- orthorhombic CoFe₁₄Mn (Cmmm), +1% uniaxial strain along [100]: MEAM (force field) E(ε) − E(0) 0.450 meV per atom, uniaxial stress (+ tensile, − compressive) 1.206 GPa
- rhombohedral Ni₃Co₃W₂ (R32), +1.5% biaxial strain in the (0001) plane: EAM (force field) E(ε) − E(0) 4.822 meV per atom, mean in-plane stress (negative in compression) 4.040 GPa
- tetragonal SiSn (P4₁22), +5.4% shear strain between [100] and [001]: SG4 E(ε) − E(0) 8.896 meV per atom, shear stress σs 2.015 GPa
- monoclinic Ge₃Si (C2/m), +1% uniaxial strain along [100]: Tersoff (force field) E(ε) − E(0) 1.071 meV per atom, uniaxial stress (+ tensile, − compressive) 1.564 GPa
- triclinic LuSeO₃F (P1̄), -1% biaxial strain in the (001) plane: PET-OMat-S (machine-learned potential) (remark: doubtful) E(ε) − E(0) 1.182 meV per atom, mean in-plane stress (negative in compression) -1.173 GPa
- trigonal Rh₃Mn₂Sb (P3̄m1), +3% biaxial strain in the (0001) plane: GGA-PBEsol (remark: doubtful) E(ε) − E(0) 27.41 meV per atom
- tetragonal CuAg₉ (P4/m), +3% biaxial strain in the (100) plane, other dimensions held: EAM (force field) E(ε) − E(0) 20.03 meV per atom, mean in-plane stress (negative in compression) 5.862 GPa
- monoclinic Ag₅SbS₄ (C2/m), -2% uniaxial strain along [100]: MACE-MPA-0 (machine-learned potential) E(ε) − E(0) 0.552 meV per atom, uniaxial stress (+ tensile, − compressive) -0.333 GPa